{"compound": "zinc-blende indium monophosphide", "space_group": "F-43m, No. 216", "system": "Cd_In", "method": "r2SCAN+rVV10", "nearest-neighbour Cd–P distance, charge state -1 [Å]": 2.54, "off-centre displacement of the Cd atom at charge -1 [Å]": 0.00}